Computed values

harmonic transition-state theory on rev-vdW-DF2 predicts that HCOOH* → HCOO* + H* on Mo(321) already carrying 3.6 × 10¹⁴ N(CH₃)₂/cm² (1.11 nm² of surface per periodic cell) (remark: this method missed its lab check on clean surfaces' barriers) has a log10 of the forward rate constant in s⁻¹ at 200 °C of 9.8, a log10 of the forward rate constant in s⁻¹ at 300 °C of 10.5, a log10 of the forward rate constant in s⁻¹ at 400 °C of 10.9 and a log10 kb (s⁻¹ per site, unit coverages) at 300 °C of -2.8.
HSE06 hybrid DFT predicts that Y on Zr's site in ZrSiO4 in I41/amd (net spin 1 μB at charge 0 and 0 μB at charge -1) (remark: depends on the cell's size; such energies were too low in their lab check) has a vertical photoluminescence energy for electron capture at charge 0 of 4.51 eV and a vertical valence-band-to-defect transition energy, initial charge 0 of 1.95 eV.
r2SCAN-D4/SMD//B3LYP-D4 predicts that the aqueous oxidation of the Ge-Ge bond of Ge(OGeH3)2(GeH3)-GeH3 (a cluster model of germanium under its native oxide) by peracetic acid (3 further explicit waters, etchant at 1 mol/L, multistep oxidation) (remark: this method missed its lab check; the change with temperature is unreliable; ωB97M-V's barriers for Ge and SiGe are far above those from measured etch rates) has a decadic logarithm of the Eyring–Polanyi rate per bond in s⁻¹ at 80 °C with etchant at 1 mol dm⁻³ of 2.4.
r2SCAN-D4/SMD//B3LYP-D4 predicts that the HCl-assisted oxidation by H₂O₂ in water of the Ge-Si bond in a GeH(SiH₃)₂-SiH₃ cluster representing SiGe (one-step oxidation mechanism, with 3 additional explicit waters, etchant as a preformed complex at 1 M) (remark: this method missed its lab check; the change with temperature is unreliable; another saddle is lower in this method; ωB97M-V's barriers for Ge and SiGe are far above those from measured etch rates) has a log10 k (Eyring, per bond, k in s⁻¹, 80 °C, 1 M preassociated etchant) of -2.5.
G0W0@ωB97X-D3(BJ)//ωB97X-D3(BJ) predicts that gaseous Rh(acac)(C2H4) (name: (acetylacetonato)(ethylene)rhodium) (remark: not checked against measurements) has an ionization energy of occupied level 7, counted from the highest, degenerate levels grouped of 11.0 eV, an ionization energy of occupied level 8, counted from the highest, degenerate levels grouped of 11.3 eV, an ionization energy of occupied level 9, counted from the highest, degenerate levels grouped of 12.5 eV, an ionization energy of occupied level 10, counted from the highest, degenerate levels grouped of 12.7 eV, an ionization energy of occupied level 11, counted from the highest, degenerate levels grouped of 13.2 eV and an ionization energy of occupied level 12, counted from the highest, degenerate levels grouped of 13.7 eV.
r2SCAN+rVV10 gives the ligand transfer F* + AlCl(CH3)2 → Cl* + AlF(CH3)2, which hands Cl to a top Al atom (originally bonded to 5 F) on five-coordinate site of α-AlF₃(011̄2) (simulation cell with a 1.92 nm² cross-section parallel to the surface) (remark: not checked against measurements) an energy of the deepest minimum found relative to the separated reactants of -2.81 eV.
ωB97M-V/SMD//B3LYP-D4 predicts that the HF-assisted oxidation by H₂O₂ in water of the Si-Ge bond in a Si(GeH₃)₃-GeH₃ cluster representing SiGe (one-step oxidation mechanism, with 3 additional explicit waters, etchant as a preformed complex at 1 M) (remark: this method missed its lab check; ωB97M-V's barriers for Ge and SiGe are far above those from measured etch rates) has a gas-phase electronic component of the free-energy barrier at 25 °C of 124.5 kJ mol⁻¹, a continuum solvation component of the Gibbs free energy barrier at 25 °C of -27.5 kJ mol⁻¹, a ΔZPVE term in ΔG‡ (25 °C) of -4.0 kJ mol⁻¹, a finite-temperature enthalpy correction to the Gibbs free energy barrier (without ZPVE) at 25 °C of 0.8 kJ mol⁻¹ and an entropic barrier −TΔS‡ at 25 °C of 54.3 kJ mol⁻¹.
PBEsol on r2SCAN geometries gives Pt migration by the vacancy mechanism in Ti2CN in I41/amd (an ordered alloy, on Ti's site, paired with a vacancy of Ti) (remark: the same calculation in r2SCAN missed its lab check) an activation energy for diffusion with a frozen-in vacancy concentration of 3.43 eV.
r2SCAN+rVV10//rev-vdW-DF2 gives the elementary step cyclo[CCHCHCHCHCH]* + O* -> cyclo[CCCHCHCHCH]* + OH* on the Rh(100) surface (remark: the same calculation in rev-vdW-DF2 missed its lab check) a barrier height from the separately adsorbed reactants of 1.01 eV.
HSE06-D3(BJ)//r2SCAN+rVV10 predicts that the reaction C2H2(g) → C2H2* (addition to dangling bonds; one C atom bonds to the bare site) at a bare C atom on diamond(001)-2×1, otherwise covered with H (neighbouring C atom carrying H, lateral cell area 1.01 nm²) (remark: not checked against measurements) has an E_ads before reaction (negative = bound) of -0.25 eV and a product energy referenced to the separated reactants of -1.56 eV.
DD-PBE0 on HSE06 geometries predicts that a Na–vacancy defect pair (Na_{Mg}–V_{Mg}) in MgO in Fm3̄m (charge -1, spin 1, about C2v symmetry, nucleus: Mg with 6 O at 2.02 to 2.17 Å, 2.17 Å from the atom with the most spin, mean of 2 alike) has a ²⁵Mg quadrupolar coupling constant CQ of 5.70 MHz and a Voronoi atomic spin population ρ of 0.010 electrons.
r2SCAN on r2SCAN+rVV10 geometries gives an N atom (in C5H14NOSn; bonded to 2 C and Sn, and to Ga of the surface) of the adsorbed product of the step O-Sn(iPr)(NMe2)2* + H2O → O-Sn(iPr)(NMe2)(OH)* + HNMe2 (earlier: Sn(iPr)(NMe2)3 binds at O-H and loses NMe2 as HNMe2) on amorphous InGaZnO₄ surface with OH at an areal density of 6.9 nm⁻² (adsorbed at a surface density of 0.86 × 10¹⁴ per cm²) (remark: one small patch, and a learned potential made the glass; the surface is metastable, as it has a lower form; the product may have lower forms) a ground-state Bader charge of N of -1.27 e, a N Bader charge (core-hole state, incl. hole charge) of -1.20 e and a core-hole-induced increase in the adsorbate's Bader electron count (overestimates CT) of 0.27.